DFT results

When a single oxygen vacancy with an added NH unit near the amorphous HfO2/amorphous In2O3 heterointerface (2.4 Å into the amorphous In2O3 from interface 1) is calculated with HISS (remark: one site in one model; a lower structure may be missing; the passivant doesn't stay bonded at the defect; the defect moves or rebonds away from this site; not checked against measurements), the energy required to remove the bound NH as a free radical with the electron chemical potential at mid-gap of amorphous In2O3 is 3.19 eV.
We ran DFT-HSE06 on an O vacancy with added NH near the interface of amorphous SiO2 on amorphous InGaZnO4 (1.6 Å into the amorphous SiO2 from interface 1) (remark: one site in one model; not checked against measurements) and found that its NH binding energy (positive = bound) vs. the free radical, charge state 0 before and after is 6.84 eV, its energy required to remove the bound NH as a free radical with the electron chemical potential at mid-gap of amorphous InGaZnO4 is 3.13 eV and its NH binding energy referenced to the isolated radical (E_F at the conduction band edge E_C of amorphous InGaZnO4, positive if favorable) is 5.75 eV.
We ran HISS on an O vacancy complexed with NH near the o-HfO2(100)/a-SiO2 heterointerface (0.3 Å into the orthorhombic HfO2 from interface 1) (remark: one site in one model; the passivant doesn't stay bonded at the defect; includes a wider rearrangement of the stack; its depth differs with its charge; not checked against measurements) and found that its binding energy (positive if bound) relative to a free NH radical (Fermi level at the VBM of orthorhombic HfO2) is 6.19 eV.
We ran DFT-HSE06 on the oxygen vacancy with added NH near the interface of amorphous Al2O3 on β-Ga2O3(-201) (1.1 Å into the amorphous Al2O3 from interface 1) (remark: one site in one model; not checked against measurements) and found that its NH binding energy (positive = bound) vs. the free radical, charge state 0 before and after is 7.10 eV and its binding energy (positive if bound) relative to a free NH radical (Fermi level at the CBM of β-Ga2O3) is 7.10 eV.